r2SCAN+rVV10 gives orthorhombic SiP (Cmc21) (at 600 K) a median MFP of heat-carrying phonons of 92 nm, a median velocity of the phonons responsible for heat conduction of 3.6 km/s and a median heat-carrier lifetime of 18 ps. r²SCAN gives monoclinic BaIn2O10Si3 (P21/m) (at a temperature of 600 K) a median MFP of heat-carrying phonons of 17 nm, a median velocity of the phonons responsible for heat conduction of 2.8 km/s and a median heat-carrier lifetime of 5.6 ps.